Computed values

formula; system; method; remark; infrared intensity per cell for polarization perpendicular to the surface [km/mol]
α-cristobalite SiO2(101) with 4.9 single silanols per nm²; "band of the rock of CH3 bonded to N (the highest in wavenumber of 3 such; 3 modes per cell) at the reacting site after the step Hf-O-H* + Hf(NMe2)4 → Hf-O-Hf(NMe2)3* + HNMe2 (earlier: HfCl4 binds at O-H and loses Cl as HCl, then H2O replaces the grafted group's Cl with OH, releasing HCl (three times)), 1.6 nm² cell"; rev-vdW-DF2; "not checked against measurements; the product may have lower forms"; 35